Formula & Space group & System & Method & Result \\
\hline
TiGe3O8 & C2/m & - & an optimally tuned hybrid (PBE-based) & tuned SR EXX fraction 26.0 %; second central moment of the Wannier function used in the tuning procedure 0.82 Å² \\
PrBi8Fe7(BO3)16 & R-3 & - & r2SCAN+U & Debye velocity vD 3.51 km/s; fastest elastic wave speed in any crystal direction 7.08 km/s; minimum acoustic velocity v_min over all propagation directions 2.63 km/s; longitudinal acoustic impedance of the polycrystalline aggregate 36.4 MRayl; Cahill–Watson–Pohl κL,min at T = 300 K 1.18 W/(m·K) \\
ThPd5AgLaS8 & Pmm2 & - & DFT (PBEsol) & modulus of rigidity 30 GPa; tensile modulus 84 GPa \\
Sr2SeS & R-3m & - & DFT (r2SCAN) & volume 29.2 Å^3/atom \\
WTi4Sc3N8 & R-3m & non-spin-polarized & DFT (r2SCAN) & formation enthalpy -1.80 eV/atom \\
Sc6K2Se3S6 & P-31m & (2-1-12) surface & DFT (r2SCAN) & surface formation energy 0.45 J/m2 \\
Co4Zr3Si4 & Immm & - & DFT (r2SCAN) & volume 14.4 Å^3/atom \\
LiBTeO5 & P-1 & - & DD-RSH-CAM with spin-orbit coupling & calculated excess of the smallest direct bandgap over the fundamental bandgap at the DD-RSH-CAM level 0.00 eV \\
Sc6Au7LuO14 & P63/m & - & hybrid DFT (HSE06) & bandgap calculated with spin–orbit coupling (SOC) 2.82 eV \\
RuLa5S4 & I4/m & - & DFT (r2SCAN) & D_calc 5.88 g/cm3; energy of cohesion 5.74 eV/atom; total density of states (TDOS) at EF 1.03 per eV per atom \\
NaCsF2 & Pnma & - & r2SCAN+rVV10 & compression modulus 35 GPa \\
Sr3Si4Se & Pnma & neutral Se monovacancy, under selenium-rich conditions & DFT (r2SCAN) & formation energy E_f 4.55 eV \\
Ti5CuBiSr3Ba2O18 & P3 & - & hybrid DFT (HSE06) & calculated VBM–CBM gap 2.04 eV \\
TaCd2Na3O6 & C2/m & - & r2SCAN+rVV10 & modulus of rigidity 53 GPa; tensile modulus 134 GPa \\
RbTaO3 & Pm-3m & - & r2SCAN, harmonic & lowest optical phonon frequency ω_opt(Γ) in r2SCAN (< 0 if imaginary) -134 cm^-1; max. phonon frequency at q = 0 (r2SCAN, without NAC) 487 cm^-1; ω_min at cell-doubling q-points (r2SCAN, negative if imaginary) -79 cm^-1; r²SCAN minimum phonon frequency (negative if imaginary, otherwise set to 0) -134 cm^-1; phonon cutoff frequency from r2SCAN 876 cm^-1 \\
Ir4Mg7Ac8 & P-3 & - & r2SCAN+rVV10 & net spin moment 0.00 μB/atom \\